{"compound": "monoclinic ordered CdSe0.375S0.125Te0.5", "space_group": "#6", "method": "PBEsol0", "remark": "doubtful: it includes the strain energy of another functional's geometry", "formation energy referenced to the R3m phases of Cd2SeTe and Cd2STe [meV per atom]": 0.535}